DFT results

When ordered EuI1.5Br0.5 in P3m1 is calculated with r2SCAN+rVV10, the bulk modulus B_0 is 14 GPa.
We ran r2SCAN+rVV10 on Ca2LaInN in P4/mmm and found that its bulk modulus B_0 is 60 GPa.